First-principles data

Compound & Space group & Theory & Nearest neighbours (Mo–Se) [Å] & Nearest neighbours (W–Se) [Å] & Nearest neighbours (Mo–Te) [Å] \\
\hline
WMo$_{2}$Te$_{2}$Se$_{4}$ & P3m1, No. 156 & r2SCAN+rVV10 & 2.54 & 2.55 & 2.69 \\